First-principles data

Crystal  Symmetry  Case  Functional  Remark  Result
InS  -  sheet, +3% biaxial strain in its plane  PBEsol+D3  -  EA 4.74 eV
Hg2CaAs2  I4/mmm, No. 139  -  PBEsol  -  atomic volume 24.8 Å^3/atom
MnCsAs3O9  R3, No. 146  -  PBE+U  -  unit-cell parameter a 11.07 Å; c-axis length 7.893 Å
NbTa5N6  P-6, No. 174  -  SevenNet-0 (machine-learned potential)  -  shear modulus (VRH average) 81.47 GPa; E_Hill 224.1 GPa; C11 353.2 GPa; C12 254.2 GPa; C13 241.9 GPa; C33 558.6 GPa
Na2FCl  P4/mmm  -  PBE  doubtful: it includes the strain energy of another functional's geometry  ΔE_f -2.15 eV atom⁻¹
SnSi3C2Ge2  Cm, No. 8  -2% uniaxial strain along [100]  PBE  -  atomic volume 16.9 Å^3/atom
Hf2Si3C5  R3m, No. 160  +1% biaxial strain in the (0001) plane  PET-OMat-S (machine-learned potential)  -  atomic volume 12.9 Å^3/atom
InScO3  R32, No. 155  -3% biaxial strain in the (0001) plane  MACE-MPA-0 (machine-learned potential)  -  E(ε) − E(0) 22.14 meV/atom; average of the two in-plane principal stresses (tension taken as positive) -9.462 GPa
CrSeO4  C2/c, No. 15  -  SevenNet-l3i5 (machine-learned potential)  without LO-TO splitting  highest phonon wavenumber at q = 0 (without LO–TO splitting) 838 cm^-1
Ga5InAs3Sb3  Cm, No. 8  +4.5% shear strain between [100] and [010]  PBEsol  -  E(ε) − E(0) 4.581 meV/atom; shearing stress 1.230 GPa
PbSnGeTe4  -  sheet, +0.8% biaxial strain in its plane  PW91  -  N(E) within ~0.2 eV of E_F 0.516 states/eV per atom
AuCu5Sn6  P-3m1  -  SevenNet-l3i5 (machine-learned potential)  -  ΔE_f -0.04 eV atom⁻¹
HfMoN2  P3m1  -1.6% biaxial strain in the (0001) plane  MACE-MPA-0 (machine-learned potential)  -  atomic volume 11.0 Å^3/atom
Ir3Fe  Pm-3m, No. 221  -  PBEsol  doubtful  magnetic moment per atom 0.20 μB/atom
GeSc2Se2Te2  R3m, No. 160  -  PBEsol  -  atomic volume 27.0 Å^3/atom
Co4SiGe3  R3, No. 146  +1% biaxial strain in the (0001) plane  PBE  -  E(ε) − E(0) 2.443 meV/atom; average of the two in-plane principal stresses (tension taken as positive) 3.195 GPa
Pt3TeSSe4  -  sheet, -0.8% uniaxial strain along a shortest lattice vector  PBEsol  -  in-plane transverse strain 0.222 %
WO2Br  P4/mmm, No. 123  -  PBE  -  N(E) within ~0.2 eV of E_F 0.445 states/eV per atom; mean Fermi velocity ⟨v_F⟩ 5.837 10⁵ m/s
Ti2CaBaO6  P4/mmm, No. 123  +2.25% shear strain between [110] and [001]  PBEsol  -  electron effective mass 0.55 m_e
Cs3HBr2  P-6m2, No. 187  -  HSE03  -  calculated lowest direct band-gap energy E_dir 3.741 eV
MgB2Cl8  P-3m1, No. 164  -  PBE0@PBE  -  calculated bandgap energy 5.72 eV
Pd2Co3  C2/m, No. 12  -  LDA (VWN)  -  magnetic moment per atom 1.18 μB/atom
Mo2WTaP4  Pmm2, No. 25  -  MACE-MPA-0 (machine-learned potential)  without LO-TO splitting  highest phonon wavenumber at q = 0 (without LO–TO splitting) 307 cm^-1
NiWGe  P4/nmm, No. 129  -  MACE-MPA-0 (machine-learned potential)  -  atomic volume 13.4 Å^3/atom